First-principles data

We ran DFT (PBEsol) on the point defect Ir(Co) in Fe6CoGe [#123] (1 in every 4 substituted) and found that its ΔE_sub is 0.12 eV.
We ran r2SCAN meta-GGA on the point defect Pt(V) in spinel ZnV2O4 (1 in every 8 substituted) (remark: not the ground state; doubtful: it includes the strain energy of another functional's geometry) and found that its ΔE_sub is 6.58 eV.
We ran r2SCAN meta-GGA on the point defect Sc(Mo) (6-fold site) in Mo3B2 [#127] (1 in every 18 substituted) and found that its ΔE_sub is -0.72 eV.
We ran DFT (PBEsol) on Cl substituting for C in Ti2GaC MAX phase [P63/mmc] (1 in 8) (remark: doubtful) and found that its ΔE_sub is 1.28 eV.
When Co substituting for Ru in Ca2RuNiGe2 [P-4m2] (1 in 4) is calculated with vdW-DF2 (remark: doubtful: it includes the strain energy of another functional's geometry), the ΔE_sub is 0.20 eV.
When the point defect Sb(Ga) in GaAs (1 in every 16 substituted) is calculated with r2SCAN meta-GGA, the ΔE_sub is 2.79 eV.
We ran DFT (PBEsol) on the point defect Na(Ag) in Ba2AgO3 [#71] (1 in every 5 substituted) and found that its ΔE_sub is -1.25 eV.
We ran HSE06 hybrid DFT on the point defect Te(Mg) in MgSiO3 perovskite (1 in every 8 substituted) and found that its ΔE_sub is 10.87 eV.